EuBr3 (Cmcm, orthorhombic) by rev-vdW-DF2 → volume 29.2 Å³/atom